r²SCAN gives Hf3As [C2/c] a DOS at the Fermi level (SOC included) of 0.51 per eV per atom. r²SCAN gives NpRhIr$_{2}$B$_{2}$ [Cmmm, orthorhombic] a DOS at the Fermi level (SOC included) of 0.43 per eV per atom. r²SCAN gives ordered Hf$_{0.5}$Ti$_{0.5}$Zn$_{3}$ [P$\bar{6}$m2, hexagonal] a DOS at the Fermi level (SOC included) of 0.51 per eV per atom and an atomisation energy per atom including spin-orbit effects of 2.65 eV/atom. r2SCAN+rVV10 predicts that Pa$_{6}$P$_{2}$Te$_{3}$S [C2/m, monoclinic] has a DOS at the Fermi level (SOC included) of 1.71 per eV per atom. r²SCAN gives Ti$_{8}$Sn$_{2}$Sb [C2/m, monoclinic] a DOS at the Fermi level (SOC included) of 0.56 per eV per atom. r²SCAN gives LaTa2Fe3 [P4/mmm] a DOS at the Fermi level (SOC included) of 0.69 per eV per atom and an atomisation energy per atom including spin-orbit effects of 5.31 eV/atom. r²SCAN gives LaPd$_{5}$Sb$_{2}$ [Immm, orthorhombic] a DOS at the Fermi level (SOC included) of 0.58 per eV per atom. r²SCAN gives Ce$_{2}$YbPdPt$_{2}$Sn$_{3}$ [Amm2, orthorhombic] a DOS at the Fermi level (SOC included) of 1.55 per eV per atom. r²SCAN gives LaY$_{2}$Au$_{2}$ [P4/mbm, tetragonal] a DOS at the Fermi level (SOC included) of 1.01 per eV per atom. r²SCAN predicts that LaNi2PtB [Imma] has a DOS at the Fermi level (SOC included) of 0.50 per eV per atom and an atomisation energy per atom including spin-orbit effects of 5.53 eV/atom. r²SCAN predicts that Sr$_{2}$Pt$_{4}$AgIn$_{3}$ [P$\bar{4}$m2, tetragonal] has a DOS at the Fermi level (SOC included) of 0.41 per eV per atom. r²SCAN gives NbWMo$_{2}$ [Fm$\bar{3}$m, cubic] a DOS at the Fermi level (SOC included) of 0.49 per eV per atom. r2SCAN+rVV10 gives Sr6Sn2NS [Fm-3m] a DOS at the Fermi level (SOC included) of 0.52 per eV per atom. r²SCAN gives CaPt$_{6}$B$_{3}$ [Cm, monoclinic] a DOS at the Fermi level (SOC included) of 0.29 per eV per atom and an atomisation energy per atom including spin-orbit effects of 5.60 eV/atom. r2SCAN+rVV10 predicts that FrCoS2 [Immm] has a DOS at the Fermi level (SOC included) of 0.27 per eV per atom. r²SCAN gives PtAu$_{2}$Sn$_{2}$Ge$_{2}$ [C2/m, monoclinic] a DOS at the Fermi level (SOC included) of 0.32 per eV per atom. r²SCAN gives Sc6Sn2Si [P-62m] a DOS at the Fermi level (SOC included) of 0.44 per eV per atom. r²SCAN gives Pd2HfGa [Fm-3m] a DOS at the Fermi level (SOC included) of 0.52 per eV per atom. r²SCAN gives Pd$_{2}$PtCu$_{5}$ [I4/mmm, tetragonal] a DOS at the Fermi level (SOC included) of 0.27 per eV per atom. r²SCAN gives Zr3IrPtAuZn3 [P-6] a DOS at the Fermi level (SOC included) of 0.49 per eV per atom. r²SCAN predicts that Ba2Sr3Au2 [C2/m] has a DOS at the Fermi level (SOC included) of 0.73 per eV per atom. r²SCAN gives NiIrTe$_{6}$ [R$\bar{3}$, rhombohedral] a DOS at the Fermi level (SOC included) of 0.56 per eV per atom. r²SCAN predicts that Ca$_{3}$Ni$_{6}$PtC$_{2}$ [R$\bar{3}$m, rhombohedral] has a DOS at the Fermi level (SOC included) of 0.29 per eV per atom and an atomisation energy per atom including spin-orbit effects of 4.81 eV/atom. r²SCAN gives Hf$_{8}$Zr$_{3}$ [R$\bar{3}$m, rhombohedral] a DOS at the Fermi level (SOC included) of 1.37 per eV per atom and an atomisation energy per atom including spin-orbit effects of 5.82 eV/atom. r²SCAN gives WRh$_{3}$Al$_{2}$ [P4/mmm, tetragonal] a DOS at the Fermi level (SOC included) of 0.26 per eV per atom and an atomisation energy per atom including spin-orbit effects of 5.88 eV/atom. r²SCAN predicts that Sb3O7 [Imma] has a DOS at the Fermi level (SOC included) of 0.06 per eV per atom. r²SCAN predicts that MgHfZr$_{2}$C [P4/mmm, tetragonal] has a DOS at the Fermi level (SOC included) of 0.45 per eV per atom and an atomisation energy per atom including spin-orbit effects of 5.70 eV/atom. r²SCAN predicts that Pd4InBi [C2/m] has a DOS at the Fermi level (SOC included) of 0.43 per eV per atom. r²SCAN gives LaCo2SnSb [P4/nmm] a DOS at the Fermi level (SOC included) of 0.75 per eV per atom. r²SCAN gives HfMoSi [Pnma] a DOS at the Fermi level (SOC included) of 0.38 per eV per atom. r²SCAN predicts that YAu [Cmcm, orthorhombic] has a DOS at the Fermi level (SOC included) of 0.68 per eV per atom. r2SCAN+rVV10 predicts that CaPdBi$_{2}$ [P4/nmm, tetragonal] has a DOS at the Fermi level (SOC included) of 0.45 per eV per atom.